First-principles data

Formula; Symmetry; Case; Theory; Remark; Surface energy [J/m²]
AgMg4Ti5O16; P1; (111) surface; r²SCAN; -; 1.07
WRh₃(30-31); P6₃/mmc; -; r²SCAN; -; 2.82
Hf2Mn3Ni; R-3m; (0001) surface; r²SCAN; -; 2.66
ε-VO(PO₄); Cc; (11-1) face; r²SCAN; may be polar; 0.94
Pd₅Ag₂Sn(114); I4/mmm; -; r²SCAN; -; 1.27
NaCaYF6; P3; (11-20) surface; r²SCAN; -; 0.84
ordered Mg₀.₈Cd₀.₂Te(11-21); P3m1; -; r²SCAN; -; 0.38
CdZn₇In₈Al₈O₃₂(001); Fmm2; -; r²SCAN; -; 1.34
anti-Th3P4-type Gd₄Sb₃(100); -; -; r2SCAN+rVV10; -; 1.10
Na₂CdSnS₄(112); I-4; -; r²SCAN; -; 0.45
BaEr2Se4; Pnma; (101) surface; r2SCAN+rVV10; -; 0.82
BaY₂S₄(100); Pnma; -; r²SCAN; -; 0.65
Ta₂VB₄(114); Immm; -; GGA-PBEsol; -; 3.35
Pb23GeO24; Amm2; (010) surface; r2SCAN+rVV10; -; 0.71
SrSn(PO₄)₂(001); C2/m; -; r2SCAN+rVV10; -; 0.96
Sr4Al6O12Se; I-43m; (211) surface; r²SCAN; -; 1.34
Hf₂Rh₅Ga(201); Pbam; -; r²SCAN; -; 2.22
RbCuTe₂(010); P2₁/c; -; r2SCAN+rVV10; -; 0.30
Ra5Nb4O15; P-3m1; (10-10) surface; r2SCAN+rVV10; -; 1.04
Hg₈Cd₃RuTe₁₂(010); P1; -; r2SCAN+rVV10; -; 0.30
TaNi2Ru; Cmcm; (041) surface; r²SCAN; -; 2.79
VAu₄(110); I4/m; -; r²SCAN; -; 1.22
CuHf₆N₄(01-14); P-3m1; -; r²SCAN; -; 1.60
AsN₉(100); P2₁/c; -; r2SCAN+rVV10; -; 0.19
Pt₆CuSn(211); Fm-3m; -; r²SCAN; -; 1.69
LaPdAs(10-13); P6₃/mmc; -; GGA-PBEsol; -; 1.14
Na₄Bi₂O₅(01-1); P-1; -; r²SCAN; -; 0.34
MgIn₂GeN₄(210); Pmn2₁; -; r²SCAN; -; 1.62
Bi₃Te₂S₂(101); C2/m; -; r2SCAN+rVV10; -; 0.20
HoCrO3; Pnma; (001) surface; r2SCAN+U; -; 1.89
Pd₄Cu₃Si(116); I4/mmm; -; r²SCAN; -; 1.63
LaNiAsH(100); P4/nmm; NSP calculation; r²SCAN; -; 1.10